Calculated properties

[r2SCAN] cubic FeTa3N6 (Ia-3): calculated minimum direct band gap = 0.21 eV
[PBEsol] Zr3O (Cmc21), (021) surface: surface energy = 1.87 J m⁻²
[r2SCAN] monoclinic TcOsSb4 (P2/m), (101) surface plane: electron work function = 4.28 eV
[r2SCAN] hexagonal CaMn3GaGe (P-6m2): net spin moment = 0.00 μB per atom
[r2SCAN] orthorhombic Ba5Sc2Ru2O13 (Cmcm): site magnetic moment (max.) = 1.53 μB, magnetic polarization J = 0.00 T, energy of the lowest non-ferromagnetic order relative to the ferromagnetic state = -48 meV per magnetic atom
[r2SCAN] monoclinic V2O (C2/m): incompressibility = 171 GPa
[r²SCAN+rVV10] trigonal MgNiGe3As4 (P3m1): mass density = 5.29 g/cc, energy above the convex hull of competing phases = 191 meV atom⁻¹, cohesive energy = 3.53 eV/atom, density of states at the Fermi level = 0.33 per eV per atom
[r2SCAN] orthorhombic Fe2GaAl (Pmmm): mass density = 6.67 g/cc, energy above the convex hull of competing phases = 57 meV atom⁻¹, cohesive energy = 4.07 eV/atom, density of states at the Fermi level = 0.41 per eV per atom
[isotropic Eliashberg theory in PBEsol] hexagonal Ru7B3 (P63mc): isotropic Eliashberg Tc = 13.8 K [experiment: superconducting temperature = 2.58 K]
[r²SCAN+rVV10] trigonal MgNi2Bi (P3): mass density = 8.40 g/cc, energy above the convex hull of competing phases = 75 meV atom⁻¹, cohesive energy = 3.63 eV/atom, density of states at the Fermi level = 0.60 per eV per atom
[r2SCAN] tetragonal WRe3 (P42/mmc), (210) surface plane: surface energy = 3.47 J m⁻²
[DD-r²SCANH with spin-orbit coupling] SrZr(BO3)2 (P-31c): calculated band gap Eg = 8.23 eV
[r²SCAN+D4] tungstenite (WS2) (P63/mmc): incompressibility = 58 GPa [experiment: bulk modulus = 61 GPa]
[r2SCAN] Ba2NiAs2 (Ccce): net spin moment = 0.00 μB per atom
[r²SCAN+rVV10] triclinic Mo2Sb3P2 (P-1): mass density = 6.82 g/cc, energy above the convex hull of competing phases = 81 meV atom⁻¹, cohesive energy = 4.26 eV/atom, density of states at the Fermi level = 0.25 per eV per atom
[r²SCAN+rVV10] monoclinic FeIrAl (C2/m): volume = 13.1 Å^3/atom